{"formula": "CdCaSe2", "sg": "P4/mmm", "case": "at the lattice parameters of CaMgSe2", "xc": "DFT-HSE06", "remark": "doubtful", "theoretical VBM–CBM gap [eV]": 0.36}
{"formula": "Sc3H2FBr3I3", "sg": "Cm", "xc": "DFT (LDA)", "remark": "doubtful: it includes the strain energy of another functional's geometry", "E_form [eV per atom]": -1.85}
{"formula": "Ca3As2P", "sg": "P-62m", "case": "+1.5% uniaxial strain along [0001], other dimensions held", "xc": "DFT-r2SCAN", "remark": "without LO-TO splitting", "maximum zone-center phonon frequency (no LO-TO splitting) [cm^-1]": 403}
{"formula": "CdHg4SeTe4", "sg": "R3m", "case": "shear strain of +2.4% between the [11-20] and [0001] directions", "xc": "DFT-r2SCAN", "average nearest-neighbor distance [Å]": 2.791, "minimum first-shell distance around Te [Å]": 2.823, "longest Te–neighbour distance in the first coordination sphere [Å]": 2.853}
{"formula": "MnTi2B2", "sg": "Cmmm", "xc": "AM05", "remark": "doubtful: it includes the strain energy of another functional's geometry", "E_form [eV per atom]": -0.78}
{"formula": "Ga3AlLa4", "sg": "Cm", "case": "(001) biaxial strain, ε = +2%", "xc": "DFT-HSE06", "mean atomic volume [Å³/atom]": 29.4}
{"formula": "strontium scandate (SrSc2O4)", "sg": "Ama2", "case": "(010) plane strained biaxially by +1%, remaining dimensions unchanged", "xc": "r2SCAN+SOC", "strain-induced change in total energy [meV/atom]": 1.353, "avg. in-plane stress (+ = tension) [GPa]": 1.253}
{"formula": "Ag2BeGeTe3Se", "sg": "P1", "xc": "mTASK", "theoretical VBM–CBM gap [eV]": 1.12}
{"formula": "InAlSi2O7", "sg": "C2", "xc": "PET-OMAD-S (machine-learned potential)", "arithmetic mean of the Voigt and Reuss shear moduli [GPa]": 69.97, "Hill-averaged Young's modulus [GPa]": 184.6, "largest normal-mode wavenumber at the simulation cell's Brillouin-zone center [cm^-1]": 1074, "isotropic Poisson ratio (VRH)": 0.319, "polycrystalline longitudinal elastic wave velocity vl [km s⁻¹]": 7.775, "transverse sound velocity vt of the polycrystalline aggregate [km s⁻¹]": 4.008}
{"formula": "CuAgBaSi", "sg": "R3m", "xc": "DFT-PBEsol", "bulk resistivity at room temperature [μΩ·cm]": 25.2}
{"formula": "GaSc6YN8", "sg": "Cmmm", "xc": "BEEF-vdW", "hole effective mass (harmonic mean over directions) [m_0]": 0.365}
{"formula": "HfGa2ZnN4", "sg": "I-42m", "xc": "G0W0+BSE", "refractive index at 589 nm including excitonic effects": 2.480}
{"formula": "NaLiRaSnSe4", "sg": "I-4", "xc": "mBEEF", "theoretical VBM–CBM gap [eV]": 2.61}
{"formula": "Hf2PbSrO6", "sg": "Imm2", "case": "uniaxial [001] strain of -2%", "xc": "r2SCANh", "theoretical VBM–CBM gap [eV]": 4.71}
{"formula": "zirconium disulfide (ZrS2)", "sg": "R-3m", "case": "(0001) biaxial strain, ε = +2%", "xc": "rev-vdW-DF2", "mean atomic volume [Å³/atom]": 23.5}
{"formula": "Al2Sc6CO", "sg": "Fm-3m", "xc": "WC", "mean atomic volume [Å³/atom]": 17.0}
{"formula": "Lu2Ti2O7", "sg": "C2/m", "xc": "DFT-PBEsol", "remark": "without LO-TO splitting", "maximum zone-center phonon frequency (no LO-TO splitting) [cm^-1]": 841}
{"formula": "In2AlMgSr2", "sg": "Cm", "xc": "DFT-PBEsol", "remark": "without LO-TO splitting", "maximum zone-center phonon frequency (no LO-TO splitting) [cm^-1]": 238}
{"formula": "Mo6TaTi", "sg": "Amm2", "xc": "AM05", "mean atomic volume [Å³/atom]": 15.5}
{"formula": "TlNa2KBrCl3", "sg": "Pm", "xc": "DFT-HSE06", "calculated density [g/cm³]": 3.430, "average nearest-neighbor distance [Å]": 2.964, "lattice parameter a [Å]": 7.436, "unit-cell parameter b [Å]": 4.297, "c-axis lattice parameter [Å]": 7.615, "conventional unit cell angle β [°]": 108.9}
{"formula": "AuKRbAs", "sg": "P2_1/m", "case": "(010) biaxial strain, ε = -2.25%", "xc": "SG4", "remark": "doubtful", "orientationally averaged electronic relative permittivity εr,∞": 7.093, "direction-averaged n(0)": 2.663}
{"formula": "Mg5S4Te", "sg": "R3m", "xc": "DFT-PBEsol", "lowest Γ-point phonon frequency excluding acoustic modes (imaginary reported as negative) [cm^-1]": 32.09}
{"formula": "VTaW2C4", "sg": "R-3m", "xc": "DFT-PBEsol", "lowest Γ-point phonon frequency excluding acoustic modes (imaginary reported as negative) [cm^-1]": 67.84}
{"formula": "Ni6SiAs", "sg": "P4/mmm", "xc": "DFT-r2SCAN", "calculated density [g/cm³]": 8.758, "average nearest-neighbor distance [Å]": 2.453, "lattice parameter a [Å]": 3.504, "c-axis lattice parameter [Å]": 7.029, "mean bond length between the As site and its 12 nearest neighbours [Å]": 2.505}